Q: What does MACE-MPA-0 (machine-learned potential) give for osmium substituting for iron in AlFe (No. 221) (1 of 16 replaced)?
A: The ΔE_sub is 0.02 eV.